Calculated properties

## La$_2$Cu$_2$O$_5$ in No. 84
r²SCAN+U results
net magnetic moment: 0.00 μB per atom

## TiNb$_3$Al$_2$C$_2$ in No. 156
DFT (r2SCAN) results
mean Bader charge (Ti): 1.45 e
mean Bader charge (Nb): 1.05 e
mean Bader charge (Al): -0.41 e
mean Bader charge (C): -1.88 e

## Y$_4$Zn$_3$Ga in No. 166
DFT (r2SCAN) results
volume: 22.7 Å³ per atom

## ErPtSi in No. 62
DFT (r2SCAN) results
absorption of a small sphere in water (400 to 700 nm): 17 μm²/μm³
absorption of a small sphere in water (700 to 1350 nm): 7.9 μm²/μm³